Calculated properties

compound & space group & case & theory & remark & result & experimental value \\
\hline
EuPt2 & Fd-3m & - & r2SCAN+U & - & magnon stiffness constant D 59 meV Å²; exchange stiffness parameter 2.9 pJ/m & - \\
MnRhGa2 & P4/mmm & - & r2SCAN + spin-orbit coupling & - & orbital moment of Mn for c-axis magnetisation 0.018 μ_B; orbital magnetic moment of manganese with spins along the b axis 0.020 μ_B & - \\
RbIr(PO$_{4}$)$_{2}$ & R$\bar{3}$ & - & r²SCAN & - & absolute value of the nuclear quadrupole coupling constant of iridium 278 MHz; maximum iridium nuclear quadrupole resonance (NQR) frequency 139 MHz & - \\
Ca$_{2}$ZnOsO$_{6}$ & P2$_{1}$/c & - & r²SCAN & - & osmium electric field gradient (V$_{zz}$) -13.4 ×10²¹ V/m²; η$_{Q}$(Os) 0.54; absolute value of the nuclear quadrupole coupling constant of osmium 278 MHz; maximum osmium nuclear quadrupole resonance (NQR) frequency 146 MHz & - \\
orthorhombic Ca$_{2}$Ge & - & Ge$_{\mathrm{i}}$ & HSE06 & - & (+/0) thermodynamic transition level above the valence band edge 0.27 eV; (+/0) thermodynamic transition level below the conduction band edge 0.47 eV; (0/-) thermodynamic transition level above the valence band edge 0.34 eV; (0/-) thermodynamic transition level below the conduction band edge 0.40 eV; (-/2-) thermodynamic transition level above the valence band edge 0.55 eV; (-/2-) thermodynamic transition level below the conduction band edge 0.19 eV & - \\
TlFeSe$_{2}$ & C2/m & - & r²SCAN & - & slowest magnon speed 7.3 km/s & - \\
B-Ta$_{2}$O$_{5}$ & C2/c & Re$_{\mathrm{Ta}}$ & r2SCAN with HSE06 band edges & - & zero-phonon line (ZPL) for hole capture at q = +1 2.58 eV; relaxation energy E$_{rel}$ (hole capture, initial charge +1) 0.89 eV; mean phonon energy ħω for hole capture at q = +1 79 meV; lower-bound Huang-Rhys factor for capture of a hole by the defect with charge +1 11.2; classical activation barrier to radiationless hole capture at a centre of charge +1 0.79 eV; photoluminescence peak energy for radiative recombination of a valence-band hole with the defect in charge state +1 1.68 eV & - \\
monolayer BiOCl on HfSiS & - & - & r2SCAN+rVV10 with HSE06 band edges & this method failed a lab check: a barrier's change between two contacts, against spectra & barrier height Φ$_{Bn}$ -0.025 eV & - \\
RbPtPb$_{2}$ & Cmcm & - & r²SCAN & - & platinum electric field gradient (V$_{zz}$) 12.9 ×10²¹ V/m²; η$_{Q}$(Pt) 0.11 & - \\
Cu2HgGeSe2S2 & Fmm2 & - & r²SCAN & - & mercury electric field gradient (V$_{zz}$) 10.2 ×10²¹ V/m²; η$_{Q}$(Hg) 0.84 & - \\
K$_{3}$NaOs$_{2}$O$_{8}$ & P$\bar{3}$m1 & - & r²SCAN & - & absolute value of the nuclear quadrupole coupling constant of osmium 98.1 MHz; maximum osmium nuclear quadrupole resonance (NQR) frequency 49.0 MHz & - \\
BaSr$_{2}$CaAu & P4/mmm & recoil-free γ-ray resonance absorption by gold-197 & r²SCAN & - & electric quadrupole splitting at the gold nucleus -0.04 mm/s & - \\
ZrC(100)/PbI$_{2}$ monolayer junction & - & - & r2SCAN+rVV10 with HSE06 band edges & this method failed a lab check: a barrier's change between two contacts, against spectra & barrier height Φ$_{Bn}$ -0.46 eV & - \\
Cu$_{2}$InAlTe$_{4}$ & I$\bar{4}$ & - & GW (G₀W₀@r2SCAN) & - & theoretical E$_{g}$ 1.60 eV & - \\
Cd$_{2}$AuPuO$_{6}$ & C2/m & recoil-free γ-ray resonance absorption by gold-197 & r²SCAN & - & electric quadrupole splitting at the gold nucleus 1.46 mm/s; gold electric field gradient (V$_{zz}$) 13.5 ×10²¹ V/m²; η$_{Q}$(Au) 0.33 & - \\
I4$_{1}$md NbAs(001)/P$\bar{3}$m1 CaZn$_{2}$As$_{2}$(0001) stack & - & - & r2SCAN+rVV10 & - & interface dipole 0.50 eV & - \\
FePd$_{12}$Pt$_{3}$ & P4/mmm & - & r2SCAN + spin-orbit coupling & - & MAE density -0.41 MJ/m³; MAE -0.61 meV per magnetic atom & - \\
Ba$_{3}$Sr$_{2}$Ag & Immm & - & r²SCAN & - & magnetic moment 0.00 Bohr magnetons per atom & - \\
rock-salt AgBr & - & on the r2SCAN structure & G₀W₀@HSE06 & - & theoretical lowest direct bandgap 4.46 eV & AgBr (phase not stated): smallest direct gap 4.44 eV (4.2 K, exciton peak plus binding energy, optical absorption) \\
low-temperature monoclinic BaBiO$_{3}$ & P2$_{1}$/c & - & HSE06 + spin-orbit coupling & - & intrinsic carrier concentration n$_{i}$ at T = 300 K 2.4e+14 cm⁻³ & - \\
KTP-type KSnO(PO$_{4}$) & - & Pr$_{\mathrm{K}}$, site 4a at 0.13 0.78 0.26, in the growth that favours it most & r2SCAN with HSE06 band edges & further charges may be stable & E$_{f}$(q = +1, E$_{F}$ = E$_{VBM}$) 0.12 eV & - \\
TaCrGaC & P$\bar{3}$m1 & - & r²SCAN & - & paramagnetic Curie temperature θ$_{p}$ 64 K; highest magnon speed 45 km/s & - \\
Sr$_{3}$Ta$_{4}$O$_{12}$ & Im$\bar{3}$ & - & r²SCAN & - & CIELAB lightness 22; CIE a* 49; b* (CIELAB color) -7; colour coordinate C* (CIELAB) 50 & - \\
BaFe2(PO4)2 & P1 & - & r2SCAN+U & - & rms displacement of Ba along the a axis at 298 K 0.094 Å; Ba rms displacement from equilibrium along b, ⟨u_b²⟩^(1/2), at 298 K 0.095 Å; rms vibrational amplitude of barium in the c direction at 298 K 0.103 Å; rms vibrational amplitude of iron in the c direction at 298 K 0.089 Å & - \\